First-principles data

Crystal, System, Theory, Remark, kt^2 [%]
wurtzite Ga0.75Sc0.25N with In on 2.08% of the cation sites, "stress-free, one quasi-random Ga35Sc12InN48 cell", r²SCAN+rVV10, not checked against measurements, 7.1
wurtzite Al0.75Sc0.25N with Si on 4.17% of the cation sites and C on 4.17% of the anion sites, "stress-free, one quasi-random Al34Sc12Si2C2N46 cell", r²SCAN+rVV10, this method missed its lab check, 17.8
"wurtzite AlN doped with 25% La on the cation sites, with the dopants aligned in continuous columns along the c axis", fully relaxed Al36La12N48 supercell, GGA-PBEsol, the same calculation in r2SCAN+rVV10 missed its lab check, 2.1
"GaN (wurtzite), La content 16.7% of cation sites", "(0001) film, -1% biaxial strain, one Ga40La8N48 SQS", LDA, not checked against measurements, 2.0